Calculated properties

1. tetragonal Ca2LiAsO [P4/mmm]: HSE06 theoretical Eg^dir 1.144 eV
2. orthorhombic GaAlO2 [Imm2]: r²SCAN ρ 4.091 g cm⁻³, avg. NN distance rNN 1.915 angstrom, Ga–neighbour distance averaged over the 4 closest atoms 2.046 angstrom, Al–neighbour distance averaged over the 4 closest atoms 1.889 angstrom
3. tetragonal Cs2O8IBr [I-4m2], +1% biaxial strain in the (001) plane: r²SCAN unit-cell edge length a 5.934 angstrom, length of lattice vector c 14.66 angstrom, ρ 3.865 g cm⁻³, avg. NN distance rNN 1.937 angstrom, shortest I–X distance (X in the first shell) 1.774 angstrom, distance from iodine to the furthest atom in its first coordination sphere 1.774 angstrom
4. monoclinic N2S3O2 [C2/c], at 8 GPa: PET-OMat-S+D3(BJ) (machine-learned potential) (remark: without LO-TO splitting) maximum zone-center phonon frequency (no LO-TO splitting) 1111 cm⁻¹